{"formula": "NbMo5Pt2", "sg": "P-4m2", "case": "Pd substituting for Pt, 1 in 8", "xc": "TM", "remark": "doubtful: it includes the strain energy of another functional's geometry", "substitution energy [eV]": 0.78}
{"formula": "N1 Ti2 Zn1", "sg": "P6_3/mmc, No. 194", "case": "H atom occupying a N lattice site (HN), 1 out of 8", "xc": "MS-PBEl", "remark": "doubtful: it includes the strain energy of another functional's geometry", "substitution energy [eV]": 3.88}
{"formula": "Ba2 O3 Sr1", "sg": "Fddd, No. 70", "case": "S atom occupying an O lattice site (SO) (site 1 of 2), 1 out of 12", "xc": "MACE-MPA-0 (machine-learned potential)", "substitution energy [eV]": 1.76}
{"formula": "Au5 Mg1 Sr1", "sg": "I-4m2, No. 119", "case": "Cd atom occupying a Mg lattice site (CdMg), 1 out of 4", "xc": "r2SCAN", "substitution energy [eV]": 0.72}
{"formula": "La1 P1 Sc1", "sg": "I4/mmm, No. 139", "case": "Mg atom occupying a Sc lattice site (MgSc), 1 out of 10", "xc": "PET-OMAD-S (machine-learned potential)", "substitution energy [eV]": 0.32}
{"formula": "As1 Sb4 Te7", "sg": "P-3m1, No. 164", "case": "Si atom occupying an As lattice site (SiAs), 1 out of 4", "xc": "rVV10", "substitution energy [eV]": 0.13}
{"formula": "Al5 Co2 Ti1", "sg": "I4/mmm, No. 139", "case": "Ru atom occupying a Co lattice site (RuCo), 1 out of 8", "xc": "PBEsol", "substitution energy [eV]": 0.14}
{"formula": "A15 Nb3Sn", "sg": "Pm-3n", "case": "Co substituting for Sn, 1 in 8", "xc": "HSE06", "substitution energy [eV]": 2.42}
{"formula": "Ge2 Mg1 Na4 Se6", "sg": "C2, No. 5", "case": "Ca atom occupying a Na lattice site (CaNa) (site 4 of 4), 1 out of 8", "xc": "MS-PBEl", "remark": "doubtful: it includes the strain energy of another functional's geometry", "substitution energy [eV]": -0.68}
{"formula": "Cu3Nb2O8", "sg": "P-1", "case": "B substituting for Cu (site 1 of 2), 1 in 6", "xc": "PBEsol", "remark": "not the ground state", "substitution energy [eV]": -3.60}
{"formula": "Ge5 Si2", "sg": "Cm, No. 8", "case": "As atom occupying a Si lattice site (AsSi) (site 3 of 4), 1 out of 12", "xc": "r²SCAN+SOC", "remark": "doubtful: it includes the strain energy of another functional's geometry", "substitution energy [eV]": 0.62}
{"formula": "Te2SeO7", "case": "Bi substituting for Te in a sheet, 1 in 8", "xc": "PBEsol", "substitution energy [eV]": 0.67}
{"formula": "Sc3Co2In4", "sg": "P-6", "case": "Rh substituting for Co (6-fold site), 1 in 6", "xc": "SOGGA11", "remark": "doubtful: it includes the strain energy of another functional's geometry", "substitution energy [eV]": -1.14}
{"formula": "Rh2 Sc1 Zr1", "sg": "Fm-3m, No. 225", "case": "In atom occupying a Zr lattice site (InZr), 1 out of 8", "xc": "HSE06", "substitution energy [eV]": -0.19}
{"formula": "CdCr2S4", "sg": "I41/amd", "case": "Sb substituting for Cd, 1 in 4", "xc": "r²SCAN+rVV10", "remark": "doubtful: it includes the strain energy of another functional's geometry", "substitution energy [eV]": 2.69}
{"formula": "KHgC2N2I", "sg": "Cmcm", "case": "Ba substituting for K, 1 in 6", "xc": "r2SCAN", "remark": "doubtful", "substitution energy [eV]": -0.58}
{"formula": "Ag1 Au2 Ga2 Sc1", "sg": "P-3m1, No. 164", "case": "Zr atom occupying a Sc lattice site (ZrSc), 1 out of 6", "xc": "r²SCAN-L", "remark": "doubtful: it includes the strain energy of another functional's geometry", "substitution energy [eV]": 0.49}
{"formula": "ordered Si0.5Ge0.375Sn0.125", "sg": "C2, No. 5", "case": "Pb atom occupying a Sn lattice site (PbSn), 1 out of 6", "xc": "MACE-MPA-0 (machine-learned potential)", "substitution energy [eV]": 0.73}
{"formula": "Pd8 V1", "sg": "I4/mmm, No. 139", "case": "Pt atom occupying a Pd lattice site (Pt_{Pd}) (next to 10 Pd and 2 V), 1 out of 24", "xc": "HSE06", "substitution energy [eV]": -0.21}
{"formula": "2H-stannic sulfide", "case": "Au atom occupying a Sn lattice site (AuSn), 1 out of 9", "xc": "HSE06", "remark": "doubtful: it includes the strain energy of another functional's geometry", "substitution energy [eV]": 2.64}
{"formula": "ordered Mg0.5Cd0.5Te", "sg": "Cm, No. 8", "case": "Zn atom occupying a Cd lattice site (ZnCd) (site 1 of 2), 1 out of 12", "xc": "MACE-MPA-0 (machine-learned potential)", "substitution energy [eV]": 0.04}
{"formula": "Cu1 In5 Ni6", "sg": "P-6m2, No. 187", "case": "Ga atom occupying an In lattice site (GaIn) (site 2 of 4), 1 out of 15", "xc": "r²SCAN+rVV10", "substitution energy [eV]": -0.35}
{"formula": "L12 TaIr3", "case": "Pd atom occupying an Ir lattice site (PdIr), 1 out of 24", "xc": "PBEsol", "substitution energy [eV]": 0.50}
{"formula": "ordered Ga0.5Al0.5As0.5Sb0.5", "sg": "R3m, No. 160", "case": "Zn atom occupying a Ga lattice site (ZnGa) (next to 4 As), 1 out of 8", "xc": "LDA", "remark": "doubtful: it includes the strain energy of another functional's geometry", "substitution energy [eV]": 0.44}
{"formula": "Ni1 Ru3 Sc2", "sg": "R-3m, No. 166", "case": "Zr atom occupying a Sc lattice site (ZrSc), 1 out of 8", "xc": "HSE06", "substitution energy [eV]": 0.15}
{"formula": "Ni1 Rh1 Ta1 Zn1", "sg": "I-4m2, No. 119", "case": "W atom occupying a Ta lattice site (WTa), 1 out of 8", "xc": "PET-OMAD-S (machine-learned potential)", "substitution energy [eV]": 1.23}
{"formula": "MgCu2Zn4", "sg": "I4/mmm", "case": "Ga substituting for Mg, 1 in 4", "xc": "PBEsol", "substitution energy [eV]": 0.68}
{"formula": "MgLa2Si2", "sg": "P4/mbm", "case": "Ce substituting for La, 1 in 12", "xc": "LDA", "remark": "doubtful: it includes the strain energy of another functional's geometry", "substitution energy [eV]": 0.43}
{"formula": "NaCl-type cadmium(II) selenide", "case": "Cu atom occupying a Cd lattice site (CuCd), 1 out of 16", "xc": "PET-OMat-S (machine-learned potential)", "substitution energy [eV]": 1.19}
{"formula": "Ac2 Br1 H2 P1", "sg": "P-3m1, No. 164", "case": "Te atom occupying a Br lattice site (TeBr), 1 out of 4", "xc": "PBEsol", "substitution energy [eV]": 1.86}
{"formula": "In1 Mg7", "sg": "Fm-3m, No. 225", "case": "Pb atom occupying an In lattice site (PbIn), 1 out of 8", "xc": "BEEF-vdW", "remark": "doubtful", "substitution energy [eV]": 0.18}
{"formula": "germanium ditelluride", "sg": "I-42d, No. 122", "case": "B atom occupying a Ge lattice site (BGe), 1 out of 16", "xc": "PET-MAD-S 1.6+D3(BJ) (machine-learned potential)", "remark": "doubtful: it relaxed to a cell whose proportions differ from the given one's by over 8%", "substitution energy [eV]": 0.87}